Calculated properties

* (01-12) GaF3 at the fivefold site, ligand transfer F* + Ga(NMe2)3 → NMe2* + GaF(NMe2)2, which hands NMe2 to a top Ga atom (originally bonded to 5 F), 2.01 nm² cell: r²SCAN+rVV10 (remark: other bonds change too) zero-point correction to the reaction energy (from the separated reactants to the separated products) -0.05 eV
* V_In near the Al2O3/In-terminated InP(001) interface, 6.5 Å into the InP from interface 1, the upper cation-terminated (001) face of InP against Al2O3, at a site bonded to 4 P: hybrid DFT (HSE06) (remark: one site in one model; a metastable level; the defect moves or rebonds away from this site; not converged with the cell's size; this method missed its lab check) transition level above valence band of InP (+1/0) 1.31 eV, transition level below conduction band of InP (+1/0) 0.01 eV, transition level above valence band of amorphous Al2O3 (+1/0) 3.09 eV, transition level below conduction band of amorphous Al2O3 (+1/0) 2.35 eV
* Si-C bond rupture in the SiF3-C6H5 model cluster by F⁻(aq), representing a pristine or plasma-processed low-k film, 3 further explicit waters, etchant at 1 mol/L, associative path: ωB97M-V/SMD//B3LYP-D4 (remark: this method missed its lab check; no saddle was found, so a constrained structure stands in for it) electronic energy of the first transition state relative to the separated reactants (Si-F forms) -27.0 kJ/mol
* monoclinic HfO2 (P21/c), Al on Hf's site next to Si on Hf's site, charge 0, spin 1/2, about C1 symmetry, nucleus: O with 1 O at 2.13 Å and 3 Hf at 2.14 to 2.20 Å, with the most spin: r²SCAN on HSE06 geometries (remark: a lower, rearranged state exists) quadrupole coupling eQVzz/h of ¹⁷O -7.53 MHz, net spin on the atom (in its Voronoi cell) 0.543 electrons
* antipolar orthorhombic (Pbca) HfO2 with Y on 12.5% of the cation sites and compensating vacancies on 3.12% of the O sites, with the dopants clustered on neighbouring sites, stress-free, Hf28Y4O62 cell: HSE06 on r²SCAN+rVV10 geometries (remark: not checked against measurements) computed band gap (counting any defect levels) 5.69 eV
* non-crystalline In–Ga–Zn oxide with [In]:[Ga]:[Zn] = 1:2:1, O atom (of a hydroxyl; neighbours In at 2.16 Å (which has 5 O), In at 2.24 Å (5 O), In at 2.65 Å (5 O); H at 0.974 Å; 0.97 Å from the defect) at an O vacancy holding two H (charge +2; as one H on metal and a hydroxyl; the missing O was bonded to 2 In, 1 Ga and 1 Zn; nearest metals Zn at 2.0 Å, In at 2.2 Å, In at 2.3 Å, Ga at 2.5 Å and In at 3.4 Å): DFT (r2SCAN) (remark: such values missed their lab check; a learned potential made the glass) quadrupole coupling C_Q of ¹⁷O -5.96 MHz, field-gradient asymmetry η 0.77
* the reaction Ru(CO)5* → Ru(CO)4* + CO* on Al-terminated RuAl(100) precovered with 3.1 CH3CH(CH2)CH3 per nm², 1.61 nm² cell: RPBE//rev-vdW-DF2 (remark: the reactant is unbound in this method, so this means little) activation barrier from the adsorbed reactant 0.84 eV
* gas-phase dissociative electron attachment e⁻ + YCp2H → YCp2⁻ + H: ωB97M-V//ωB97X-D3(BJ) (remark: not checked against measurements; spin-contaminated) thermochemical threshold energy at 0 K 2.97 eV
* an O vacancy with added 2 F near the interface of amorphous Al2O3 on monolayer MoS2, 1.5 Å into the amorphous Al2O3 from interface 1: HSE06+D3(BJ) (remark: one site in one model; includes a wider rearrangement of the stack; a lower structure may be missing; not checked against measurements) binding energy (positive if bound) relative to 2 free F atoms (Fermi level at the VBM of monolayer MoS2) 6.75 eV, binding energy (positive if bound) relative to 2 free F atoms (Fermi level at mid-gap of monolayer MoS2) 8.87 eV, binding energy (positive if bound) relative to 2 free F atoms (Fermi level at the CBM of monolayer MoS2) 10.99 eV
* Zn-site-doped InGaZnO4 (R3m, La/(La + Zn) = 6.25 at.%, N_La = 7.7×10²⁰ cm⁻³), crystal with Ga and Zn in separate layers, periodic array of neutral dopants, at the undoped r2SCAN lattice, no spin-orbit coupling: TASK on r²SCAN geometries (remark: not checked against measurements) band velocity relative to the undoped band's (corrected for the array's band folding, at the Fermi surface) 0.99, spectral weight kept by the unfolded band (at the Fermi surface) 97 %, share of the band on La (at the Fermi surface) 0.5 %, share of the band on the replaced atom before doping (at the Fermi surface) 0.5 %
* hydroxylated, reconstructed SrO-terminated (001) surface of tetragonal SrTiO3, with OH bridging two Sr and lattice OH, after replacing 1.7 OH per nm² by Br, 1.21 nm² cell: r²SCAN+rVV10 highest occupied level of the slab's upper half (relative to vacuum) -6.55 eV, lowest unoccupied level of the slab's upper half (relative to vacuum) -3.93 eV
* reaction H2* → 2 H* on Al-terminated Al3Ta(110) precovered with 3.6 N(CH3)2 per nm², 1.4 nm² cell: r²SCAN+rVV10//rev-vdW-DF2 (remark: not checked against measurements) reaction energy (each species adsorbed separately) -0.72 eV
* rhenium (P63/mmc, #194), freestanding 1.78 nm (0001) film, 8 atomic layers: DFT (r2SCAN) (remark: this method missed its lab check on elements' work functions) work function 4.94 eV
* free-standing wz-ZnO(0001) (bulk space group P6_3mc, thickness of 7 cation layers), 2×2 cell, with 2 × (OH⁻ added on the positive face and H⁺ added on the negative face), doped with 1 In for Zn and 1 N for O per 36 Å² cell, dopants in the outermost cation layer at the polarization's negative face: r²SCAN+rVV10 (remark: not checked against measurements) mean change on doping in the bond vectors of cation layer 7 (counted from the polarization's positive face) 0.13 Å
* a perfect crystal of fcc Cu, pulled normal to (001) at 0 K with the lateral lattice held and no shear, in its smallest cell, which allows no slip, tension positive: RPBE normal stress (at 32.25% strain) 20.5 GPa, normal stress (at 33% strain) 20.4 GPa, normal stress (at 36% strain) 20.2 GPa, normal stress (at 39% strain) 19.8 GPa
* P42/nmc HfO2 containing 3.12 cation% Al, 3.12 cation% Sc and compensating vacancies on 1.56% of O sites, stress-free, one quasi-random Hf30AlScO63 cell: r²SCAN+rVV10 (remark: this method missed its lab check; the tetragonal cell is distorted, and is tetragonal only on average) mean static permittivity (at fixed strain) 30.5, lowest principal static permittivity (at fixed strain) 19.8, middle principal static permittivity (at fixed strain) 31.8, highest principal static permittivity (at fixed strain) 40.0
* gaseous MoCl5(NH2), name: amidopentachloromolybdenum: binary-encounter-Bethe (BEB) theory on G0W0 levels//ωB97X-D3(BJ) (remark: not checked against measurements) electron-impact ionization rate coefficient (Maxwellian electrons, kT = 2 eV) 5.7e-16 m³/s, electron-impact ionization rate coefficient (Maxwellian electrons, kT = 3 eV) 5.2e-15 m³/s, electron-impact ionization rate coefficient (Maxwellian electrons, kT = 5 eV) 3.6e-14 m³/s, electron-impact ionization rate coefficient (Maxwellian electrons, kT = 10 eV) 1.8e-13 m³/s
* InGaZnO4 (R3m) with Mn on 11.1% of the Zn sites (1.4×10²¹ cm⁻³), crystal with Ga and Zn in separate layers, periodic array of neutral dopants, at the undoped r2SCAN lattice, no spin-orbit coupling: HSE06 on r²SCAN geometries (remark: not checked against measurements; the valence band edge is ill-defined) computed mean energy of the lowest majority-spin Mn d level in the gap (above the valence band edge) 0.19 eV, computed bottom of the lowest majority-spin Mn d level in the gap (above the valence band edge) 0.16 eV, computed top of the lowest majority-spin Mn d level in the gap (above the valence band edge) 0.22 eV, filling of the lowest majority-spin Mn d level in the gap 100 %, share on Mn of the lowest majority-spin Mn d level in the gap 56 %
* c-boron nitride, Pd_i, in the growth that favours it most, with chemical potentials relative to the elements of 0 eV for Pd: r²SCAN with HSE06 band edges (remark: a lower state may be missing; not checked against measurements) formation energy with Fermi level at valence band top (charge +1) 16.59 eV
* B4 zinc(II) oxide, Fe_Zn, net spin 5 μB at charge +1 and 4 μB at charge 0: HSE06 + one-dimensional multiphonon theory (remark: other routes probably dominate; such values missed their lab check badly, and real capture can be far faster) direct multiphonon capture cross-section at 150 K (hole capture at charge 0) 6.4e-24 cm², direct multiphonon capture cross-section at 450 K (hole capture at charge 0) 1.7e-22 cm², direct multiphonon capture coefficient at 300 K (hole capture at charge 0) 2.3e-16 cm³/s, activation energy of the capture cross-section near 300 K (hole capture at charge 0) 0.10 eV
* amorphous Si2N2O with 1.7 × 10¹⁴ NH2/cm², 3.4 × 10¹⁴ OH/cm² and 3.4 × 10¹⁴ NH/cm², etch step (*N)(*O)2SiF + HF(g) + H2O(g) → (*N)(*O)SiF2 + *OH + H2O(g) (HF breaking the Si-O back bond, with H2O as the proton's relay), at the Si that starts bonded to F at 1.59, O at 1.62, O at 1.62 and N at 1.70 Å, whose 1.62 Å bond breaks, 1.18 nm² cell: rev-vdW-DF2//r²SCAN+rVV10 (remark: not checked against measurements; one patch of a glass that a learned potential made; one site of one small amorphous model; the surface is metastable, as it has a lower form) co-adsorption energy of both molecules before reaction (negative if bound) -1.47 eV, reaction energy (from the separated reactants to the separated products, at the best site found) -0.39 eV
* the reaction CH3CH2I* → CH3CHI* + H* on Ir(111) precovered with 1.9 (MeCp) per nm², 1.61 nm² cell: rev-vdW-DF2 (remark: the barrier may be too high, as the path starts above the reactants' lowest state) C-H distance in the transition state (breaking bond) 1.27 Å, magnitude of the transition state's imaginary frequency (rigid slab) 355 cm-1, net Bader charge on the adsorbate in the transition state 0.12 e, zero-point correction to the forward barrier -0.13 eV
* Mg/Mo co-substituted ZrO2 (monoclinic, P21/c) with cation fractions of 6.25% and 6.25%, respectively, stress-free, one quasi-random Zr28Mg2Mo2O64 cell: DFT (PBEsol) (remark: not checked against measurements) energy relative to the polar Pca21 phase -43.9 meV per formula unit
* wurtzite AlN with Sr on 25% of the cation sites and Sn on 25% of the cation sites, stress-free, one quasi-random Al24Sr12Sn12N48 cell: r²SCAN+rVV10 volume per cation site 27.52 Å³, c/a ratio 1.571, mean internal parameter u 0.3872